{"compound": "dimerized 2×1 (100) surface of Si0.5Ge0.5 with one hydrogen atom chemisorbed on each dimer atom", "system": "band of the antisymmetric N-C stretch of CH3 bonded to N (3 modes per cell) at the reacting site after the step Si-H* + Hf(NMe2)4 → Si-Hf(NMe2)3* + HNMe2, simulation cell of 1.2 nm²", "method": "PBEsol", "remark": "one random arrangement of the alloy; the product may have lower forms", "harmonic wavenumber (intensity-weighted mean) [cm-1]": 1181}
{"compound": "diamond-cubic germanium", "system": "vanadium in an interstitial position, at the measured lattice, charge +1, spin 2, about Td symmetry, nucleus: Ge with 4 Ge at 2.45 Å, 4.71 Å from the atom with the most spin, mean of 12 alike", "method": "r2SCAN on HSE06 geometries", "remark": "a mean over unlike nuclei or directions; the isotropic part lacks core polarization", "isotropic ⁷³Ge hyperfine coupling a [MHz]": -2.01, "axial ⁷³Ge hyperfine coupling b (A∥ = a + 2b) [MHz]": -0.02}